DFT-r2SCAN predicts that a neutral Mo vacancy (V_Mo) (next to 6 Mo and 2 W) in ordered W₀.₆₂₅Mo₀.₃₇₅ (Pmm2) (32-atom cell) has an avg. 1NN radial relaxation around the defect (+ outward, − inward) of -0.018 Å and a maximum host-atom displacement of 0.031 Å.

DFT-HSE06 gives the (010) surface of SrCa5O6 (C2/m) (10.3 Å film) a specific surface energy of 1.65 J m⁻².

MACE-MPA-0+D3(BJ) (machine-learned potential) predicts that the (110) surface of K2NaCrH6 (Fm-3m) (11.4 Å film) has a specific surface energy of 0.72 J m⁻².

HSE06+D3(BJ) gives a freestanding sheet of ordered Ga₂S₁.₅Te₁.₅ (Cm) (2 layers) a theoretical energy band gap of 0.00 eV.

r²SCAN+D3(BJ)-ATM predicts that Cl substituting for S (site 4 of 5) in Hf2Sn2S5Se3 (P3m1) (1 in 15) (remark: doubtful) has a theoretical largest energy gap near the Fermi level of 0.526 eV.

DFT-HSE06 gives Ni₆In₂C (Fm-3m) a near-Fermi-level density of states (DOS, window half-width ≈ 0.4 eV) of 0.370 states/eV per atom.

PET-OMat-S (machine-learned potential) predicts that Ti substituting for Cd in Cu2CdGeTe4 (I-42m) (1 in 5) has an energy of substitution of 0.22 eV.

DFT-r2SCAN gives the (010) surface of Ca2Cu2Ga (C2/c) (8.3 Å film) a mean nearest-neighbour distance of 2.636 Å, a film thickness measured between the outermost atomic centers of 7.179 Å and a shortest nearest-neighbor distance of 2.358 Å.

rVV10 gives a neutral H vacancy (V_H) (site 2 of 2) in LiH₃O₂ (C2/m) (48-atom cell, from the pure elements) a defect formation enthalpy ΔHf of 2.89 eV.

rVV10 gives a P dopant on a S site (P_S) (site 4 of 8) in ZrSn₃S₈ (P3m1) (1 in 24) (remark: doubtful) a theoretical largest energy gap near the Fermi level of 0.238 eV.

DFT-PBEsol gives neutral Ar in an interstitial position (Arᵢ) in BaHf₄S₈ (R-3m) (26-atom cell) a near-Fermi-level density of states (DOS, window half-width ≈ 0.4 eV) of 0.306 states/eV per atom.

DFT-r2SCAN gives ordered Sc₀.₄In₀.₂Ga₀.₄N(0 1 0) (C2/m) (9.0 Å film) a mean nearest-neighbour distance of 2.113 Å, a film thickness measured between the outermost atomic centers of 6.886 Å and a shortest nearest-neighbor distance of 2.059 Å.

DFT-r2SCAN gives Ta3Nb2Fe (Cmmm) a formation enthalpy of 0.06 eV/atom.

WC predicts that Pt₅Ag(1 0 0) (Cmmm) (7.9 Å film) (remark: doubtful: it includes the strain energy of another functional's geometry) has a specific surface energy of 1.98 J m⁻².

DFT-PBEsol gives a neutral Cu vacancy (V_Cu) (site 1 of 7) in Cu₁₄ZnGe (Amm2) (48-atom cell, from the pure elements) a defect formation enthalpy ΔHf of 1.32 eV.

DFT-PBEsol gives Pb₄SnSe₄Te (Cm) (remark: doubtful: it relaxed to a cell whose proportions differ from the given one's by over 8%) a formation enthalpy of -0.49 eV/atom.

DFT-r2SCAN gives Rh₃Zn₂Al (Cmmm) a lattice parameter a of 4.213 Å, a unit-cell parameter b of 12.63 Å and a c-axis length of 5.968 Å.

HISS predicts that Sc₃ZnN(1 1 0) (Cmcm) (12.5 Å film) (remark: doubtful: it includes the strain energy of another functional's geometry) has a specific surface energy of 1.46 J m⁻².

WC gives Sr₃Cu₂Ge₃(1 1 0) (Cmcm) (7.9 Å film) a near-Fermi-level density of states (DOS, window half-width ≈ 0.2 eV) of 0.783 states/eV per atom.

SevenNet-l3i5 (machine-learned potential) predicts that neutral antisite Cl on the Os sublattice (Cl_Os) in a sheet of OsO₂Cl₂ (20-atom cell, from the pure elements) has a defect formation enthalpy ΔHf of 9.39 eV.

DFT-r2SCAN gives Ta₄AlSi(1 0 0) (I422) (9.3 Å film) a specific surface energy of 3.10 J m⁻².

SevenNet-0 (machine-learned potential) predicts that neutral antisite Mn on the Ca sublattice (Mn_Ca) in CaMn₂NAs (Cmcm) (30-atom cell, from the pure elements) has a defect formation enthalpy ΔHf of 2.85 eV.

DFT-PBEsol predicts that Ru₃Pt₂Ni(11-20) (P3m1) (8.1 Å film) has a vacuum work function of 4.93 eV.

DFT-PBEsol gives a neutral O vacancy (5-fold site) in Ba2LuBiO6 (C2/m) (30-atom cell, from the pure elements) a defect formation enthalpy ΔHf of 2.73 eV.